Cu6AsSe (#99) by r2SCAN+D4 → magnetic moment per atom 0.0 μ_B/atom
Ba3TiO5 (barium titanium oxide) (#38) by r2SCAN, for one domain at 0 K → magnitude of d33 along [001] 22.5 pC/N
cubic BaZrO3 (Pm-3m) by HSEsol, of the electrons alone, at long wavelengths → real part of the refractive index 2.071, optical birefringence 0.000
LiCuF4 (lithium copper fluoride) (#140) by hybrid DFT (HSE06) → calculated energy gap 3.7 eV
trifluoramine oxide (10-11) (#160) by r2SCAN+rVV10 → surface formation energy 0.1 J/m²
scheelite-type LiBiF4 by hybrid DFT (HSE06) → calculated energy gap 6.3 eV
Li3Ba2NbN4 (lithium barium niobium nitride) (#9) by hybrid DFT (HSE06) → ΔHf -0.9 eV per atom
SnGeS2 (#160) by DFT (r2SCAN) → G 8 GPa, modulus of elasticity in tension 22 GPa